DFT results

With DFT (r2SCAN), we obtain for F48Hf8SbZn7 [P-1, #2] a ρ of 4.93 g/cm³, an energy relative to competing phases of 55 meV/atom and an E_coh per atom of 5.10 eV atom⁻¹.

Calculations on Nd2O4 [C2/m, #12] with DFT (r2SCAN) yield a ρ of 6.69 g/cm³ and an energy relative to competing phases of -58 meV/atom.

Calculations on Cu2HgSiTe3S [Cm] with DFT (r2SCAN) yield a ρ of 6.23 g/cm³ and an E_coh per atom of 3.05 eV atom⁻¹.

Calculations on Cl7K3Mg2 [I4/mmm, #139] with r2SCAN+rVV10 yield a ρ of 2.25 g/cm³, an energy relative to competing phases of 16 meV/atom and an E_coh per atom of 3.58 eV atom⁻¹.

With hybrid DFT (HSE06), we obtain for Y6Pd2C [P21/c] a ρ of 5.60 g/cm³ and an energy relative to competing phases of 2 meV/atom.

Calculations on chalcopyrite CdSnAs2 [I-42d] with DFT (r2SCAN) yield a ρ of 5.57 g/cm³, an E_coh per atom of 2.72 eV atom⁻¹ and a total density of states (TDOS) at E_F of 0.001 per eV per atom. As measured, CdSnAs2 (I-42d) has a density of 5.72 g/cm³ (chalcopyrite).

With DFT (r2SCAN), we obtain for InSe2Ta [P-6m2, #187] a ρ of 8.15 g/cm³, an energy relative to competing phases of 32 meV/atom, an E_coh per atom of 4.57 eV atom⁻¹ and a total density of states (TDOS) at E_F of 0.49 per eV per atom.

With DFT (r2SCAN), we obtain for HfZnAl [Cmmm] a ρ of 8.75 g/cm³, an energy relative to competing phases of 65 meV/atom, an E_coh per atom of 4.18 eV atom⁻¹ and a total density of states (TDOS) at E_F of 0.37 per eV per atom.

Calculations on Ni2SiO4 [Fd-3m] with DFT (r2SCAN) yield a ρ of 5.35 g/cm³, an energy relative to competing phases of 4 meV/atom and an E_coh per atom of 5.58 eV atom⁻¹. When Ni2SiO4 (Fd-3m) is measured, the density is 5.351 g/cm³ (spinel, single crystal, 298 K).

Calculations on MgMo2O4 [Pnma, #62] with r2SCAN+U yield a ρ of 6.07 g/cm³ and an energy relative to competing phases of 101 meV/atom.

With r2SCANh, we obtain for NiO16Zn15 [Cm, #8] a ρ of 5.73 g/cm³ and an energy relative to competing phases of 24 meV/atom.

Calculations on DyNiSi2 [Cmcm, #63] with DFT (r2SCAN) yield a ρ of 7.18 g/cm³, an energy relative to competing phases of -29 meV/atom and a total density of states (TDOS) at E_F of 0.34 per eV per atom.

Calculations on FeGd2O7Sb [Imma, #74] with r2SCAN+U yield a ρ of 7.30 g/cm³ and an energy relative to competing phases of -7 meV/atom.

Calculations on AgSnSe2 [R-3m] with r2SCAN+rVV10 yield a ρ of 7.04 g/cm³, an energy relative to competing phases of -14 meV/atom, an E_coh per atom of 3.37 eV atom⁻¹ and a total density of states (TDOS) at E_F of 0.23 per eV per atom. Measurements on AgSnSe2 (cubic, Fm-3m) find a density of 6.98 g/cm³ (X-ray density).

With DFT (r2SCAN), we obtain for Ir7N16W [P1, #1] a ρ of 13.10 g/cm³, an energy relative to competing phases of 373 meV/atom and an E_coh per atom of 5.29 eV atom⁻¹.

With r2SCAN+rVV10, we obtain for S4SbSc5 [Immm, #71] a ρ of 4.14 g/cm³, an energy relative to competing phases of 79 meV/atom, an E_coh per atom of 5.50 eV atom⁻¹ and a total density of states (TDOS) at E_F of 0.49 per eV per atom.

With DFT (r2SCAN), we obtain for Ba12NiRu3O28 [P1] a ρ of 5.89 g/cm³, an energy relative to competing phases of 185 meV/atom and an E_coh per atom of 4.83 eV atom⁻¹.

With DFT-PBEsol, we obtain for Cu3Ni7 [C2/m, #12] a ρ of 9.41 g/cm³, an energy relative to competing phases of 38 meV/atom and a total density of states (TDOS) at E_F of 1.16 per eV per atom.

Calculations on Ag2Al2Se3Te [C2, #5] with r2SCAN+rVV10 yield a ρ of 5.13 g/cm³, an energy relative to competing phases of 26 meV/atom and an E_coh per atom of 3.67 eV atom⁻¹.

Calculations on GdAuAl2 [Cmcm] with DFT (r2SCAN) yield a ρ of 8.65 g/cm³, an energy relative to competing phases of 15 meV/atom, an E_coh per atom of 4.35 eV atom⁻¹ and a total density of states (TDOS) at E_F of 0.24 per eV per atom.

With vdW-DF3-opt2, we obtain for Ta2Te3 [C2/m, #12] a ρ of 9.49 g/cm³, an energy relative to competing phases of -9 meV/atom and a total density of states (TDOS) at E_F of 0.47 per eV per atom.

Calculations on Ca2TiO4 [I4/mmm] with r2SCAN+rVV10 yield a ρ of 3.71 g/cm³, an energy relative to competing phases of 43 meV/atom and an E_coh per atom of 6.36 eV atom⁻¹.

Calculations on V3MoO6 [R-3] with r2SCAN+U yield a ρ of 5.22 g/cm³ and an energy relative to competing phases of 83 meV/atom.

With r2SCAN+rVV10, we obtain for In3N2Y9 [P-3m1, #164] a ρ of 5.78 g/cm³, an energy relative to competing phases of 42 meV/atom, an E_coh per atom of 4.98 eV atom⁻¹ and a total density of states (TDOS) at E_F of 0.63 per eV per atom.